{"compound": "PtIrCo2", "space_group": "R-3m, No. 166", "method": "r²SCAN", "resistivity times mean free path along worst axis [×10⁻¹⁶ Ω m²]": 11.1, "spin polarisation of current [%]": 24}